Computed values

Crystal & Space group & Method & Result \\
\hline
Ba2CoN2 & I4/mmm & PBE & maximum local magnetic moment 0.75 μB; saturation magnetization 0.00 T; spin polarization ratio at the Fermi energy (absolute value) 0.0 %; energetic preference for ferromagnetism over the lowest-lying alternative ordering -0.5 meV per magnetic atom \\
Ba5PdCd2 & Fmmm & r2SCAN & maximum local magnetic moment 0.08 μB; saturation magnetization 0.01 T; spin polarization ratio at the Fermi energy (absolute value) 8 %; energetic preference for ferromagnetism over the lowest-lying alternative ordering 49 meV per magnetic atom \\
Cr2NF3 & Imm2 & r²SCAN+U & maximum local magnetic moment 2.70 μB; saturation magnetization 0.93 T; spin polarization ratio at the Fermi energy (absolute value) 100 %; energetic preference for ferromagnetism over the lowest-lying alternative ordering 19 meV per magnetic atom \\
K2FeO4 & Pnma & r2SCAN & maximum local magnetic moment 1.28 μB; saturation magnetization 0.00 T; energetic preference for ferromagnetism over the lowest-lying alternative ordering -2 meV per magnetic atom \\